{"formula": "ordered Ga0.5Al0.5Se", "sg": "I4/mcm, tetragonal", "case": "+1.5% (001) biaxial strain", "xc": "rSCAN", "computed Eg (direct) [eV]": 0.433}
{"formula": "Zn4O3S", "sg": "I-42m, tetragonal", "xc": "B3LYP", "computed Eg (direct) [eV]": 2.654}
{"formula": "RhKCs2Cl6", "sg": "Fm-3m, cubic", "xc": "PBEsol", "computed Eg (direct) [eV]": 1.655}
{"formula": "Al2Bi2BaO7", "sg": "R32, rhombohedral", "case": "uniaxially strained by -1% along [0001]", "xc": "PBEsol+D3(BJ)", "computed Eg (direct) [eV]": 3.394}